Within r2SCAN on r2SCAN+rVV10 geometries, adsorbed atomic F on 1 ML H(fcc)/Ru(0001) (coverage 0.99 per nm²) (remark: at best metastable, as a reacted form is lower) is found to have a work function with the adsorbate of 5.51 eV. Within PBEsol on HSE06 geometries, interstitial Cr complexed with a substitutional B dopant in Si (charge 0, spin 5/2, about C3v symmetry, nucleus: Si with 1 B at 2.07 Å and 3 Si at 2.39 Å, 4.31 Å from the atom with the most spin) is found to have a net spin on the atom (in its Voronoi cell) of 0.020 electrons. Within rev-vdW-DF2 with HSE06 band edges, a Cu atom occupying a Ge lattice site in alpha-GeSe (with the pure elements as reservoirs) (remark: not checked against measurements) is found to have a formation energy with Fermi level in mid gap of 0.52 eV and a most stable charge with Fermi level in mid gap of -1 e. A W atom occupying a C lattice site in 3C-SiC (F-43m) (charge +2, W relaxed off the site, no free-carrier scattering, 1e20 defects/cm³) was studied in PBEsol (partly with r2SCAN force constants) + T-matrix and Boltzmann transport (remark: the same calculation in r2SCAN missed its lab check on dopants that give free carriers; the defect's scattering is probably a little low; from a small supercell, whose images affect the defect strongly), where its mean phonon-defect scattering rate (2 THz) equals 6.7 ns⁻¹, its mean phonon-defect scattering rate (3 THz) equals 240 ns⁻¹, its mean phonon-defect scattering rate (4 THz) equals 440 ns⁻¹, its mean phonon-defect scattering rate (6 THz) equals 110 ns⁻¹, its mean phonon-defect scattering rate (8 THz) equals 190 ns⁻¹ and its mean phonon-defect scattering rate (12 THz) equals 160 ns⁻¹. Within ωB97X-V, the transition state of the gas-phase reaction MoOCl4 + Si(OH)(OSiH3)3 → Mo(OSi(OSiH3)3)(OH)Cl4 (singlet path; second reactant: a molecular model of a lone silanol; surface modeled: silica) is found to have a magnitude of the imaginary frequency of 1165 cm-1 and a total Hirshfeld charge on the first reactant's atoms of 0.11 e. Within ωB97M-V//ωB97X-D3(BJ), gaseous GeMe2 (name: dimethylgermanium) (remark: a structure keeps a stray imaginary mode) is found to have a change in the cation's energy on relaxing from the neutral's geometry of -0.43 eV and a change in the anion's energy on relaxing from the neutral's geometry of -0.06 eV. A Ga atom (bonded to 5 O; 3.92 Å from the defect) at an O vacancy holding one H (charge -1; as H on metal; the missing O was bonded to 2 Ga and 1 Zn; nearest metals Ga at 1.2 Å, Ga at 1.8 Å, Zn at 2.5 Å, Ga at 3.3 Å and Ga at 3.3 Å) in amorphous gallium zinc oxide with an atomic Ga:Zn ratio of 5:1 was studied in HSE06 on r2SCAN geometries (remark: such values missed their lab check; a learned potential made the glass; metals trap two of the electrons, and in HSE06 such forms are almost never as stable as charge +1; the sign means little, as η is near 1), where its quadrupole coupling C_Q of ⁷¹Ga equals 9.5 MHz. OH⁻-mediated Ga–As bond scission in the GaAs model cluster Ga(OH)2(H2O)-AsH2 in water (no further explicit waters, etchant at 1 mol/L, hydrolysis) was studied in ωB97M-V/SMD//B3LYP-D4 (remark: this method missed its lab check; the metal has fewer neighbors than in many solids, so may react far more easily than its film; the metal may hold too few waters; with so few waters the separated reactants lie too high, so the etchant seems too reactive; ωB97M-V's barriers on metals are below measured ones), where its Gibbs energy barrier at 25 °C (largest rise from the reactants or any minimum reached first) equals 88.4 kJ/mol and its log10 of the Eyring rate per bond in s⁻¹ (25 °C, 1 mol/L of etchant) equals -2.7. HfCl4 adsorbed on bare C54-TiSi2(001) (coverage 0.64 per nm², intact) was studied in rev-vdW-DF2 (remark: may include a relaxation of the slab itself; partly dissociated, with a bond stretched by over 18%; the thin slab distorts; the surface is metastable, as it has a lower form), where its shortest bond from adsorbate Hf to surface Si equals 2.62 Å. A Zr atom (in C9H17N2Zr; bonded to 2 N and 5 C, and to 2 O of the surface) of the adsorbed product of the step O-H* + ZrCp(NMe2)3 → O-Zr(C5H5)(NMe2)2* + HNMe2 on hydroxylated m-ZrO2(-111) at a bridging OH coverage of 4.5 nm⁻² (coverage 0.75 per nm²) was studied in r2SCAN+rVV10 (remark: the product may have lower forms), where its height above the adsorbate-free surface's top heavy atom equals 1.3 Å. a C vacancy near the interface of SiO2 on 4H-SiC(11-20) (0.8 Å into the 4H-SiC from interface 2, at a site bonded to 1 O + 3 Si) was studied in HSE06 (remark: one site in one model; the defect moves or rebonds away from this site; includes a wider rearrangement of the stack; a charge may be bound only by the small cell; an unsure charge correction; this method missed its lab check), where its transition level above valence band of 4H-SiC (0/-3) equals 2.79 eV, its transition level below conduction band of 4H-SiC (0/-3) equals 0.35 eV, its transition level above valence band of amorphous SiO2 (0/-3) equals 4.90 eV and its transition level below conduction band of amorphous SiO2 (0/-3) equals 2.57 eV. Within CCSD(T)//ωB97X-D3(BJ), the gas-phase dissociative electron attachment e⁻ + GeMeBr3 → GeBr3⁻ + CH3 (remark: not checked against measurements) is found to have a thermochemical threshold energy at 0 K of -0.61 eV.